Simulation summary

The etch step (*O)2SiF2 + HF(g) + H2O(g) → (*O)SiF3 + *OH + H2O(g) (HF breaking the Si-O back bond, with H2O as the proton's relay; once the site has reacted with 1 HF) on α-cristobalite SiO2(101) with 4.9 F per nm² (1.63 nm² cell) was studied in HSE06-D3(BJ)//r²SCAN+rVV10 (remark: r2SCAN+rVV10 missed its lab check on barriers), where its activation barrier relative to the adsorbed state equals 0.75 eV, its apparent activation barrier relative to the separated reactants equals -0.05 eV and its reverse barrier from the adsorbed products equals 0.53 eV.

The reaction Ga(C2H5)3(g) → Ga(C2H5)2* + C2H5* (dissociative adsorption) at the two atoms of one dimer (bare Si and bare Si) on H/Si(001)-(2×1), H-covered everywhere but the reaction site (cell cross-section 2.36 nm² parallel to the surface) was studied in r²SCAN+rVV10 (remark: this method missed its lab check on barriers; no saddle was found; the barrier from the intact adsorbed state is unknown), where its reaction barrier referenced to the starting point of the path equals 0.00 eV.

Within ωB97M-V//r²SCAN+rVV10, the reaction CoCp(CO)2 → CoC7H5O2* (in which the surface's Si-N bond parts; CoCp(CO)2 = dicarbonyl(cyclopentadienyl)cobalt) on amorphous Si3N4 film surface with NH2 and NH site densities of 4.3 and 4.3 nm⁻², respectively (cell footprint 1.16 nm²) (remark: r2SCAN+rVV10 missed its lab check on barriers; its edge-sharing tetrahedra may be unusually reactive; one patch of a glass that a learned potential made; the slab has a lower form) is found to have an activation energy from the adsorbed state of 1.74 eV and a ΔETS (vs. separated reactants) of 0.97 eV.